cubic yttrium oxide fluoride (space group F-43m) / PBEsol, at the excited state's structure / depth of Ce³⁺'s 5d level below the conduction band 0.90 eV